| formula | space group | system | functional | result |
|---|---|---|---|---|
| RhCu | P-6m2, #187 | - | r2SCAN | density of electronic states g(E) within roughly 0.2 eV on either side of the Fermi level 0.962 states/eV per atom; avg. Fermi velocity vF 3.961 10⁵ m/s; spin polarisation near the Fermi level -45.98 %; largest single-site spin moment (m_max) 0.596 μB |
| NiOCl | - | sheet | PBE | density of electronic states g(E) within roughly 0.2 eV on either side of the Fermi level 0.657 states/eV per atom; spin polarisation near the Fermi level 39.11 %; largest single-site spin moment (m_max) 0.518 μB |